[HSEsol] Lu2O2IBr (#51): net magnetic moment = 0.0 μB per atom
[DFT-r2SCAN] CrSiP2N6 (#8) (remark: the magnetic order is undecided): net magnetic moment = 0.2 μB per atom
[DFT-HSE06] La2CuFeO6 (#148): net magnetic moment = 0.3 μB per atom
[DFT-PBE] AgAsS2 (#15): net magnetic moment = 0.0 μB per atom
[DFT-r2SCAN] NbMn2Co4Al (#123): net magnetic moment = 1.3 μB per atom
[DFT-r2SCAN] LiGaO2 (lithium metagallate) (#154): net magnetic moment = 0.0 μB per atom
[DFT-r2SCAN] LiSr2OsO6 (I4/m): net magnetic moment = 0.1 μB per atom
[DFT-r2SCAN] LuZn4 (#139): net magnetic moment = 0.0 μB per atom
[DFT-PBE] MgSO3 (P-43m): net magnetic moment = 0.0 μB per atom
[r2SCAN+rVV10] W3Te2Se4 (#63): net magnetic moment = 0.0 μB per atom
[r2SCAN+rVV10] NaF2 (#139): net magnetic moment = 0.0 μB per atom
[DFT-r2SCAN] LiMn6Ga2Ge4 (Amm2): net magnetic moment = 0.0 μB per atom
[r2SCAN+U] In2P2O7 (R-3): net magnetic moment = 0.0 μB per atom
[DFT-r2SCAN] TlAuF6 (#166): net magnetic moment = 0.0 μB per atom
[r2SCAN+U] CdCoF6 (#148) (remark: the magnetic order is undecided): net magnetic moment = 0.0 μB per atom
[DFT-r2SCAN] Hg2Ge3S7 (#3): net magnetic moment = 0.0 μB per atom
[r2SCAN+U] Zr2MoO4(PO4)2 (zirconium molybdenum phosphate) (#60): net magnetic moment = 0.0 μB per atom
[DFT-r2SCAN] CsSn (P42/nmc): net magnetic moment = 0.0 μB per atom
[r2SCAN+rVV10] InTeF7 (P21): net magnetic moment = 0.0 μB per atom
[DFT-HSE06] KPd2F6 (#148): net magnetic moment = 0.0 μB per atom
[r2SCAN+rVV10] MoOCl3 (molybdenum trichloride oxide) (#102) (remark: the magnetic order is undecided): net magnetic moment = 0.0 μB per atom
[DFT-r2SCAN] ScFe4P2 (#136): net magnetic moment = 1.4 μB per atom
[r2SCAN+D3] P2NH3F2 (#9): net magnetic moment = 0.0 μB per atom
[DFT-HSE06] Ba4Lu2Hf4O15 (P21): net magnetic moment = 0.0 μB per atom
[DFT-r2SCAN] ZrTiRh2 (#225): net magnetic moment = 0.0 μB per atom
[DFT-PBE] MnPtAu (Imm2): net magnetic moment = 0.0 μB per atom
[DFT-HSE06] CaBeSiO4 (#82): net magnetic moment = 0.0 μB per atom
[DFT-HSE06] K2O (potassium monoxide) (#139): net magnetic moment = 0.0 μB per atom
[DFT-r2SCAN] KGaSi2O6 (C2): net magnetic moment = 0.0 μB per atom
[DFT-PBE] RbGd2AsS2 (#194): net magnetic moment = 0.0 μB per atom
[r2SCAN+rVV10] Hf2ON2 (#60): net magnetic moment = 0.0 μB per atom
[DFT-PBE] trirutile cobalt(II) antimonate: net magnetic moment = 0.0 μB per atom